Relaxed structures from a DFT study of As on Si's site next to Cl on C's site in SiC (P63mc)

They can include metastable forms and reference structures, such as a clean host or a free molecule. Learned potentials proposed many of the starting structures, and made any amorphous part.

A periodic cell (AsC199ClSi199), relaxed in HSE06:
400
Lattice="15.3638 0 0 -7.6819 13.3055 0 0 0 20.1123" pbc="T T T"
Si 6.145 0 -0.002
Si 9.219 0 -0.002
Si 7.682 7.984 -0.001
Si -6.146 10.643 -0.002
Si -3.074 10.644 -0.002
Si 3.074 10.644 -0.002
Si 6.146 10.643 -0.002
C 6.145 0.001 1.883
C 9.219 0.001 1.883
C 1.539 2.659 1.876
C 4.614 2.663 1.876
C 7.682 2.662 1.883
C 10.75 2.663 1.875
C 13.825 2.659 1.876
C 0 5.326 1.875
C 3.08 5.327 1.868
C 6.147 5.324 1.883
C 9.217 5.324 1.883
C 12.284 5.327 1.868
C -4.611 7.984 1.883
C -1.54 7.987 1.875
C 1.54 7.987 1.875
C 4.611 7.984 1.883
C 7.682 7.983 1.885
C -6.146 10.643 1.884
C -3.074 10.644 1.883
C 0 10.646 1.882
C 3.074 10.644 1.883
C 6.146 10.643 1.884
C -4.609 13.301 1.877
C 4.609 13.301 1.877
C 7.682 13.297 1.87
Si 0 1.762 2.491
Si 3.082 1.769 2.496
Si 6.146 1.775 2.51
Si 9.217 1.775 2.51
Si 12.282 1.769 2.496
Si -1.546 4.442 2.49
Si 1.546 4.442 2.49
Si 4.611 4.436 2.506
Si 7.682 4.436 2.512
Si 10.753 4.436 2.506
Si -3.074 7.098 2.507
Si 0 7.108 2.496
Si 3.074 7.098 2.507
Si 6.145 7.097 2.513
Si 9.218 7.097 2.513
Si -4.609 9.757 2.513
Si -1.537 9.758 2.51
Si 1.537 9.758 2.51
Si 4.609 9.757 2.513
Si 7.682 9.757 2.514
Si -6.145 12.417 2.508
Si -3.072 12.417 2.51
Si 0 12.42 2.51
Si 3.072 12.417 2.51
Si 6.145 12.417 2.508
C 0 1.742 4.37
C 3.09 1.764 4.377
C 6.148 1.774 4.402
C 9.216 1.774 4.402
C 12.274 1.764 4.377
C 4.615 4.434 4.399
C 7.682 4.436 4.404
C 10.749 4.434 4.399
C -1.562 4.45 4.369
C 1.562 4.45 4.369
C -3.075 7.1 4.401
C 0 7.119 4.374
C 3.074 7.1 4.401
C 6.145 7.097 4.406
C 9.219 7.097 4.406
C -4.609 9.757 4.406
C -1.537 9.761 4.4
C 1.537 9.761 4.4
C 4.609 9.757 4.406
C 7.682 9.757 4.406
C -6.143 12.414 4.404
C -3.071 12.416 4.403
C 0 12.421 4.399
C 3.071 12.416 4.403
C 6.143 12.414 4.404
Si 3.077 -0.001 5.016
Si 6.147 0 5.022
Si 9.217 0 5.022
Si 12.287 -0.001 5.016
Si 1.542 2.658 4.964
Si 4.611 2.659 5.015
Si 7.682 2.661 5.022
Si 10.752 2.659 5.015
Si 13.822 2.658 4.964
Si 0 5.336 4.965
Si 3.08 5.325 5.012
Si 6.147 5.322 5.024
Si 9.217 5.322 5.024
Si 12.284 5.325 5.012
Si -4.608 7.984 5.028
Si -1.535 7.988 5.019
Si 1.535 7.988 5.019
Si 4.608 7.984 5.028
Si 7.682 7.983 5.027
Si -6.144 10.642 5.026
Si -3.071 10.643 5.025
Si 0 10.648 5.019
Si 3.071 10.643 5.025
Si 6.144 10.642 5.026
Si 7.682 13.298 5.015
As 0 3.551 6.742
C 0 0.002 6.92
C 6.147 0 6.91
C 9.216 0 6.91
C 1.645 2.595 6.885
C 13.718 2.596 6.885
C 4.621 2.658 6.91
C 7.682 2.66 6.91
C 10.743 2.658 6.91
C 3.072 5.317 6.908
C 6.146 5.322 6.913
C 9.218 5.322 6.913
C 12.291 5.317 6.908
C 0 5.451 6.881
C -4.607 7.983 6.915
C -1.539 7.994 6.907
C 1.539 7.994 6.907
C 4.607 7.983 6.915
C 7.682 7.983 6.914
C -6.145 10.642 6.914
C -3.07 10.644 6.911
C 3.07 10.644 6.911
C 6.145 10.642 6.914
C 0 10.652 6.9
C -4.6 13.295 6.91
C 4.6 13.295 6.91
Si 1.553 0.857 7.544
Si 4.615 0.884 7.539
Si 7.682 0.886 7.54
Si 10.749 0.884 7.539
Si 13.811 0.857 7.544
Si 3.104 3.55 7.543
Si 6.153 3.549 7.537
Si 9.211 3.549 7.537
Si 12.26 3.55 7.543
Si 4.61 6.21 7.544
Si 7.682 6.21 7.542
Si 10.754 6.21 7.544
Si 0 8.883 7.539
Si 6.144 8.867 7.544
Si 9.22 8.867 7.544
Si -4.602 11.521 7.539
Si -1.534 11.531 7.54
Si 1.534 11.531 7.54
Si 4.602 11.521 7.539
Si 7.682 11.523 7.543
Si -1.557 6.234 7.551
Si 1.557 6.234 7.551
Si -3.07 8.875 7.553
Si 3.07 8.875 7.553
C 1.548 0.849 9.443
C 13.816 0.849 9.443
C 4.613 0.885 9.436
C 7.682 0.889 9.434
C 10.751 0.885 9.436
C 3.096 3.546 9.444
C 12.268 3.547 9.444
C 6.154 3.551 9.432
C 9.21 3.551 9.432
C -1.597 6.223 9.417
C 1.597 6.223 9.417
C 4.613 6.206 9.436
C 7.682 6.208 9.434
C 10.751 6.206 9.436
C -3.068 8.879 9.442
C 0 8.912 9.416
C 3.068 8.879 9.442
C 6.145 8.866 9.435
C 9.219 8.866 9.435
C -4.605 11.519 9.433
C -1.539 11.538 9.433
C 1.539 11.538 9.433
C 4.605 11.519 9.433
C 7.682 11.524 9.436
Cl 0 3.547 9.498
Si 4.645 2.653 10.067
Si 7.682 2.66 10.058
Si 10.719 2.653 10.067
Si -3.081 5.334 10.072
Si 3.081 5.334 10.072
Si 6.148 5.327 10.059
Si 9.216 5.327 10.059
Si -4.599 7.987 10.057
Si -1.499 7.995 10.094
Si 1.499 7.995 10.094
Si 4.599 7.987 10.057
Si 7.682 7.981 10.056
Si -3.067 10.638 10.058
Si 3.067 10.638 10.058
Si 6.142 10.634 10.058
Si 9.222 10.634 10.058
Si 0 10.657 10.055
Si -4.579 13.268 10.066
Si -1.531 13.301 10.059
Si 1.531 13.301 10.059
Si 4.579 13.268 10.067
Si 7.682 13.279 10.077
Si 1.786 2.505 10.173
Si 13.578 2.505 10.173
Si 0 5.996 10.315
C 6.147 0.002 11.945
C 9.216 0.002 11.945
C 7.682 2.662 11.944
C 6.146 5.321 11.943
C 9.217 5.321 11.943
C 4.615 7.982 11.943
C 7.682 7.982 11.942
C 10.749 7.982 11.943
C -6.144 10.642 11.943
C 0 10.648 11.946
C 6.144 10.642 11.943
C -3.075 10.653 11.945
C 3.075 10.653 11.945
C -4.602 13.3 11.95
C 4.602 13.3 11.95
C 1.559 2.642 11.978
C 13.805 2.642 11.978
C 4.618 2.659 11.951
C 10.746 2.659 11.951
C -3.073 5.324 11.952
C 0 5.295 12.02
C 3.073 5.324 11.952
C -1.573 8.016 11.977
C 1.572 8.016 11.977
C 7.682 13.299 11.952
Si 0 7.133 12.528
Si 0 1.76 12.587
Si 3.105 1.755 12.605
Si 6.153 1.772 12.579
Si 9.211 1.772 12.579
Si 12.259 1.755 12.605
Si -1.539 4.438 12.59
Si 1.539 4.438 12.59
Si 4.612 4.438 12.578
Si 7.682 4.436 12.573
Si 10.751 4.438 12.578
Si -3.078 7.111 12.584
Si 3.077 7.111 12.584
Si 6.146 7.098 12.57
Si 9.217 7.098 12.57
Si -4.604 9.755 12.572
Si -1.545 9.768 12.586
Si 1.545 9.768 12.586
Si 4.603 9.755 12.572
Si 7.682 9.754 12.571
Si -6.14 12.409 12.579
Si -3.066 12.414 12.578
Si 0 12.417 12.574
Si 3.066 12.414 12.578
Si 6.14 12.409 12.579
C 0 1.775 14.467
C 3.079 1.77 14.48
C 6.147 1.774 14.467
C 9.216 1.774 14.467
C 12.285 1.77 14.48
C -1.542 4.433 14.473
C 1.542 4.433 14.473
C 4.611 4.434 14.467
C 7.682 4.435 14.463
C 10.753 4.434 14.467
C -3.075 7.096 14.472
C 0 7.112 14.459
C 3.075 7.096 14.472
C 6.146 7.097 14.462
C 9.218 7.097 14.462
C -4.608 9.758 14.464
C -1.535 9.768 14.475
C 1.535 9.768 14.474
C 4.607 9.758 14.464
C 7.682 9.757 14.462
C -6.144 12.418 14.467
C -3.071 12.42 14.468
C 0 12.422 14.466
C 3.071 12.42 14.468
C 6.144 12.418 14.467
Si 6.147 0 15.088
Si 9.217 0 15.088
Si -1.539 2.664 15.092
Si 1.539 2.664 15.092
Si 4.616 2.663 15.093
Si 7.682 2.663 15.088
Si 10.748 2.663 15.093
Si 0 5.338 15.075
Si 3.076 5.324 15.09
Si 6.147 5.324 15.085
Si 9.217 5.324 15.085
Si 12.288 5.324 15.09
Si -4.609 7.983 15.086
Si -1.531 7.987 15.083
Si 1.53 7.987 15.083
Si 4.609 7.983 15.086
Si 7.682 7.983 15.083
Si -6.144 10.641 15.085
Si -3.071 10.645 15.089
Si 0 10.649 15.092
Si 3.071 10.645 15.089
Si 6.144 10.641 15.085
Si -4.606 13.3 15.094
Si 4.606 13.3 15.094
Si 7.682 13.302 15.088
C 0 -0.001 16.97
C 6.146 0.001 16.973
C 9.218 0.001 16.973
C -1.537 2.66 16.972
C 1.537 2.66 16.972
C 4.611 2.662 16.974
C 7.682 2.662 16.971
C 10.753 2.662 16.974
C 0 5.325 16.965
C 3.075 5.323 16.973
C 6.147 5.323 16.969
C 9.217 5.323 16.969
C 12.289 5.323 16.973
C -4.611 7.985 16.97
C -1.538 7.987 16.971
C 1.538 7.987 16.971
C 4.611 7.985 16.97
C 7.682 7.984 16.969
C -6.146 10.644 16.969
C -3.074 10.646 16.973
C 0 10.648 16.976
C 3.074 10.646 16.973
C 6.146 10.644 16.969
C -4.609 13.304 16.974
C 4.609 13.304 16.974
Si 1.537 0.886 17.599
Si 4.61 0.887 17.6
Si 7.682 0.888 17.6
Si 10.754 0.887 17.6
Si 13.827 0.886 17.599
Si 3.074 3.55 17.599
Si 12.29 3.55 17.599
Si 0 3.552 17.596
Si 6.147 3.551 17.599
Si 9.217 3.551 17.599
Si -1.536 6.213 17.595
Si 1.536 6.213 17.595
Si 4.611 6.212 17.597
Si 7.682 6.211 17.598
Si 10.753 6.212 17.597
Si -3.073 8.871 17.598
Si 0 8.871 17.598
Si 3.073 8.871 17.598
Si 6.146 8.87 17.599
Si 9.218 8.87 17.599
Si -4.61 11.529 17.601
Si -1.537 11.532 17.601
Si 1.537 11.532 17.601
Si 4.61 11.529 17.6
Si 7.682 11.529 17.597
C 1.536 0.886 19.487
C 4.609 0.887 19.489
C 7.682 0.888 19.491
C 10.755 0.887 19.489
C 13.828 0.886 19.487
C 0 3.549 19.485
C 3.074 3.549 19.487
C 12.29 3.549 19.487
C 6.147 3.55 19.488
C 9.217 3.55 19.488
C -1.537 6.211 19.485
C 1.537 6.211 19.485
C 4.613 6.212 19.486
C 7.682 6.211 19.489
C 10.751 6.212 19.486
C -3.075 8.872 19.488
C 0 8.872 19.489
C 3.075 8.872 19.488
C 6.147 8.871 19.49
C 9.217 8.871 19.49
C -4.61 11.53 19.489
C -1.537 11.532 19.492
C 1.537 11.532 19.492
C 4.61 11.53 19.489
C 7.682 11.528 19.485
Si -1.537 2.661 20.104
Si 1.537 2.661 20.104
Si 4.611 2.663 20.106
Si 7.682 2.663 20.11
Si 10.753 2.663 20.106
Si 0 5.325 20.103
Si 3.076 5.326 20.101
Si 6.147 5.324 20.109
Si 9.217 5.324 20.109
Si 12.287 5.326 20.101
Si -4.61 7.984 20.11
Si -1.538 7.985 20.105
Si 1.538 7.985 20.105
Si 4.61 7.984 20.11
Si 0 10.645 20.11
Si -4.609 13.303 20.107
Si 4.609 13.303 20.107
Si 7.682 13.301 20.103

A periodic cell (AsC199ClSi199, charge +2), relaxed in DD-r2SCAN (15.1% exact exchange):
400
Lattice="15.3472 0 0 -7.6736 13.291 0 0 0 20.0951" pbc="T T T"
C 6.138 -0.001 1.882
C 9.206 -0.001 1.881
C 1.544 2.66 1.87
C 4.607 2.659 1.877
C 7.67 2.659 1.88
C 10.729 2.661 1.867
C 13.808 2.656 1.895
C 0.005 5.324 1.87
C 3.07 5.317 1.88
C 6.138 5.317 1.881
C 9.205 5.318 1.88
C 12.267 5.324 1.869
C -1.537 7.977 1.88
C 1.536 7.977 1.877
C 4.604 7.974 1.881
C 7.672 7.974 1.883
C 10.74 7.976 1.882
C -3.07 10.633 1.883
C -0.002 10.633 1.882
C 3.068 10.63 1.88
C 6.138 10.63 1.88
C 9.208 10.631 1.882
C -4.604 13.289 1.88
C 4.599 13.278 1.867
C 7.675 13.279 1.869
Si 12.238 1.75 2.45
Si 0.029 1.751 2.451
Si 3.082 1.768 2.499
Si 6.137 1.77 2.506
Si 9.196 1.769 2.501
Si 1.54 4.434 2.498
Si 4.607 4.429 2.506
Si 7.67 4.431 2.506
Si 10.734 4.434 2.495
Si -1.539 4.466 2.451
Si -3.072 7.098 2.503
Si 0.002 7.102 2.499
Si 3.069 7.092 2.506
Si 6.138 7.088 2.509
Si 9.206 7.09 2.507
Si -4.604 9.748 2.507
Si -1.536 9.749 2.509
Si 1.532 9.747 2.506
Si 4.602 9.744 2.506
Si 7.673 9.744 2.507
Si -6.133 12.399 2.503
Si -3.068 12.403 2.509
Si -0.004 12.403 2.508
Si 3.06 12.397 2.501
Si 6.137 12.396 2.495
C 0.013 1.755 4.361
C 3.077 1.769 4.39
C 6.138 1.77 4.397
C 9.204 1.771 4.398
C 12.245 1.753 4.359
C 1.535 4.431 4.398
C 4.608 4.428 4.395
C 7.673 4.429 4.4
C 10.737 4.431 4.394
C -1.544 4.451 4.361
C -3.07 7.088 4.401
C 0 7.097 4.39
C 3.069 7.094 4.395
C 6.139 7.089 4.402
C 9.208 7.089 4.401
C -4.603 9.748 4.4
C -1.536 9.747 4.402
C 1.532 9.748 4.397
C 4.603 9.747 4.399
C 7.674 9.747 4.401
C -6.14 12.405 4.401
C -3.071 12.404 4.402
C -0.001 12.405 4.401
C 3.066 12.403 4.398
C 6.136 12.4 4.394
Si 13.803 2.653 4.572
Si 3.073 0 5.022
Si 6.138 0 5.022
Si 1.551 2.656 4.985
Si 4.611 2.661 5.023
Si 7.665 2.658 5.017
Si 10.72 2.667 5
Si 0.006 5.332 4.985
Si 3.087 5.327 5.015
Si 6.138 5.317 5.021
Si 9.197 5.321 5.018
Si 12.257 5.325 5.003
Si -4.608 7.979 5.018
Si -1.533 7.979 5.022
Si 1.54 7.98 5.023
Si 4.604 7.975 5.021
Si 7.671 7.974 5.021
Si -6.137 10.628 5.018
Si -3.068 10.634 5.022
Si -0.001 10.633 5.022
Si 3.065 10.626 5.017
Si 6.137 10.621 5.018
Si 1.529 13.288 5.019
Si 4.6 13.267 5
Si 7.67 13.269 5.003
C 1.62 2.577 6.844
C -0.028 5.431 6.844
C 9.207 0 6.907
Cl 13.788 2.645 6.855
C 4.632 2.659 6.907
C 7.666 2.653 6.902
C 10.709 2.653 6.9
C 3.112 5.342 6.882
C 6.151 5.317 6.907
C 9.204 5.319 6.907
C 12.258 5.335 6.903
C -4.604 7.986 6.904
C -1.539 7.983 6.909
C 1.548 7.999 6.907
C 4.611 7.985 6.907
C 7.677 7.977 6.907
C -6.129 10.627 6.904
C -3.068 10.634 6.907
C -0.002 10.635 6.907
C 3.061 10.63 6.902
C 6.139 10.629 6.907
C -4.599 13.283 6.909
C -1.535 13.289 6.907
C 4.582 13.265 6.9
C 7.68 13.265 6.903
Si 4.612 0.891 7.539
Si 7.667 0.883 7.538
Si 6.143 3.546 7.538
Si 3.112 3.568 7.545
Si 9.157 3.55 7.54
Si 1.576 6.229 7.545
Si 4.625 6.215 7.528
Si 7.669 6.208 7.539
Si 10.71 6.239 7.542
Si -3.068 8.872 7.54
Si 0.008 8.865 7.539
Si 3.073 8.864 7.538
Si 6.141 8.855 7.539
Si 9.208 8.861 7.539
Si -4.594 11.515 7.54
Si -1.534 11.52 7.538
Si 1.528 11.515 7.538
Si 4.583 11.473 7.54
Si 7.689 11.473 7.542
Si 13.804 0.564 7.641
Si 1.551 0.86 7.55
Si 10.723 0.875 7.554
Si 11.994 3.698 7.641
Si -1.549 6.23 7.55
As 0.688 3.942 7.799
C 1.534 0.888 9.436
C 4.608 0.885 9.43
C 7.673 0.887 9.427
C 10.741 0.885 9.435
C 13.809 0.864 9.439
C 3.092 3.534 9.442
C 6.145 3.546 9.429
C 9.204 3.545 9.428
C 12.256 3.553 9.439
C -1.534 6.202 9.436
C 1.537 6.228 9.442
C 4.609 6.205 9.421
C 7.675 6.205 9.427
C 10.741 6.207 9.429
C -3.069 8.862 9.429
C 0.001 8.865 9.43
C 3.074 8.866 9.429
C 6.141 8.861 9.427
C 9.209 8.862 9.427
C -4.603 11.519 9.429
C -1.534 11.52 9.428
C 1.535 11.519 9.427
C 4.602 11.515 9.428
C 7.676 11.515 9.429
C 0.012 3.552 9.528
Si 13.799 2.651 10.048
Si 1.579 2.642 10.115
Si 10.714 2.647 10.077
Si 4.622 2.653 10.064
Si 7.667 2.656 10.056
Si -3.072 5.345 10.076
Si 3.075 5.32 10.052
Si 6.139 5.318 10.051
Si 9.201 5.321 10.056
Si 0.007 5.364 10.115
Si -4.604 7.984 10.056
Si -1.533 7.987 10.056
Si 1.539 7.993 10.064
Si 4.605 7.974 10.051
Si 7.674 7.975 10.053
Si -6.131 10.629 10.056
Si -3.066 10.635 10.053
Si -0.002 10.635 10.053
Si 3.064 10.629 10.056
Si 6.139 10.625 10.056
Si -7.651 13.275 10.076
Si -4.592 13.287 10.056
Si -1.535 13.289 10.053
Si 1.523 13.285 10.057
Si 4.58 13.272 10.077
C 3.072 0 11.937
C 6.14 0 11.935
C 9.208 0 11.936
C 4.611 2.656 11.944
C 7.675 2.658 11.936
C 10.741 2.658 11.942
C 13.81 2.657 11.923
C -3.07 5.319 11.942
C 3.071 5.318 11.935
C 6.139 5.317 11.933
C 9.208 5.317 11.934
C -4.604 7.976 11.935
C -1.534 7.977 11.937
C 1.536 7.983 11.944
C 4.605 7.975 11.933
C 7.674 7.975 11.933
C -6.138 10.633 11.935
C -3.069 10.634 11.934
C 0 10.635 11.935
C 3.07 10.635 11.936
C 6.139 10.633 11.934
C -7.672 13.29 11.942
C 4.603 13.289 11.942
C 1.545 2.653 11.969
C 0.001 5.329 11.969
Si 0.002 1.77 12.573
Si 3.084 1.766 12.583
Si 6.142 1.77 12.57
Si 9.202 1.77 12.571
Si 12.275 1.771 12.571
Si -1.536 4.434 12.573
Si 1.544 4.436 12.58
Si 4.607 4.431 12.567
Si 7.671 4.431 12.565
Si 10.738 4.434 12.57
Si -3.069 7.096 12.571
Si 0.002 7.105 12.583
Si 3.071 7.092 12.567
Si 6.139 7.089 12.564
Si 9.207 7.091 12.565
Si -4.602 9.748 12.566
Si 4.603 9.745 12.565
Si 7.675 9.745 12.565
Si -1.534 9.751 12.566
Si 1.534 9.751 12.57
Si -6.132 12.402 12.571
Si -3.066 12.404 12.566
Si -0.002 12.404 12.567
Si 3.064 12.402 12.571
Si 6.139 12.399 12.57
C -0.002 1.773 14.455
C 3.074 1.77 14.463
C 6.141 1.771 14.456
C 9.208 1.772 14.454
C 12.278 1.773 14.453
C -1.536 4.429 14.455
C 1.537 4.432 14.46
C 4.605 4.431 14.454
C 7.674 4.431 14.452
C 10.742 4.431 14.453
C -3.069 7.09 14.455
C 0 7.094 14.463
C 3.07 7.09 14.454
C 6.139 7.089 14.451
C 9.209 7.089 14.451
C -4.604 9.748 14.452
C -1.535 9.748 14.453
C 1.535 9.75 14.456
C 4.604 9.747 14.452
C 7.674 9.747 14.451
C -6.138 12.405 14.455
C -3.068 12.405 14.453
C 0 12.405 14.453
C 3.069 12.406 14.454
C 6.139 12.405 14.453
Si 6.14 0 15.076
Si 9.207 -0.001 15.075
Si 12.277 -0.001 15.074
Si -1.536 2.658 15.077
Si 1.537 2.658 15.077
Si 4.608 2.659 15.077
Si 7.673 2.659 15.075
Si 10.741 2.659 15.074
Si -3.071 5.318 15.075
Si 0.001 5.319 15.077
Si 3.073 5.319 15.076
Si 6.139 5.318 15.073
Si 9.206 5.318 15.073
Si -4.605 7.976 15.074
Si -1.535 7.979 15.078
Si 1.537 7.978 15.077
Si 4.605 7.975 15.073
Si 7.673 7.975 15.072
Si -6.138 10.632 15.074
Si -3.069 10.634 15.074
Si 0 10.634 15.076
Si 3.069 10.633 15.075
Si 6.139 10.631 15.073
Si -7.673 13.289 15.075
Si -4.601 13.289 15.078
C 0 -0.001 16.956
C 6.139 0 16.957
C 9.207 0 16.956
C 12.277 0 16.956
C -1.535 2.658 16.957
C 1.534 2.658 16.958
C 4.606 2.659 16.958
C 7.673 2.658 16.956
C 10.742 2.659 16.956
C -3.07 5.317 16.956
C -0.001 5.317 16.958
C 3.071 5.318 16.957
C 6.139 5.317 16.956
C 9.207 5.317 16.954
C -4.605 7.976 16.955
C -1.536 7.977 16.958
C 1.535 7.976 16.958
C 4.604 7.975 16.956
C 7.674 7.975 16.955
C -6.139 10.632 16.955
C -3.07 10.633 16.957
C -0.001 10.633 16.957
C 3.069 10.633 16.956
C 6.139 10.632 16.954
C -4.603 13.29 16.958
Si 1.536 0.885 17.581
Si 4.605 0.886 17.584
Si 7.672 0.886 17.583
Si 10.741 0.885 17.579
Si 13.812 0.885 17.579
Si 0 3.545 17.58
Si 3.072 3.546 17.581
Si 6.139 3.546 17.583
Si 9.205 3.546 17.579
Si 12.276 3.545 17.579
Si -1.535 6.205 17.581
Si 1.537 6.204 17.581
Si 4.605 6.204 17.583
Si 7.672 6.204 17.582
Si 10.74 6.205 17.579
Si -3.071 8.862 17.584
Si 0 8.862 17.584
Si 3.071 8.861 17.583
Si 6.139 8.86 17.582
Si 9.207 8.861 17.582
Si -4.604 11.518 17.584
Si -1.535 11.519 17.584
Si 1.534 11.518 17.583
Si 4.604 11.516 17.579
Si 7.674 11.516 17.579
C 1.535 0.885 19.471
C 4.604 0.886 19.473
C 7.672 0.886 19.473
C 10.741 0.885 19.469
C 13.811 0.884 19.472
C -0.001 3.544 19.474
C 3.071 3.546 19.47
C 6.139 3.546 19.472
C 9.204 3.547 19.468
C 12.275 3.545 19.472
C -1.536 6.204 19.471
C 1.537 6.204 19.47
C 4.605 6.203 19.473
C 7.672 6.204 19.472
C 10.739 6.205 19.469
C -3.071 8.861 19.473
C -0.001 8.861 19.473
C 3.07 8.861 19.472
C 6.139 8.859 19.472
C 9.207 8.86 19.473
C -4.605 11.518 19.473
C -1.536 11.519 19.474
C 1.534 11.518 19.473
C 4.604 11.515 19.468
C 7.673 11.515 19.469
Si 6.138 -0.001 20.092
Si 1.541 2.659 20.078
Si 4.606 2.658 20.088
Si 7.671 2.658 20.089
Si 10.734 2.659 20.075
Si 13.81 2.657 20.076
Si 0.003 5.322 20.078
Si 3.071 5.318 20.088
Si 6.138 5.317 20.091
Si 9.204 5.318 20.087
Si 12.272 5.323 20.076
Si -4.606 7.977 20.09
Si -1.536 7.978 20.088
Si 1.535 7.977 20.088
Si 4.604 7.974 20.091
Si 7.673 7.974 20.091
Si -6.138 10.631 20.09
Si -3.07 10.633 20.092
Si -0.002 10.633 20.092
Si 3.068 10.631 20.089
Si 6.138 10.629 20.087
Si -4.602 13.289 20.088
Si 1.531 13.289 20.088
Si 4.6 13.283 20.075
Si 7.676 13.283 20.076
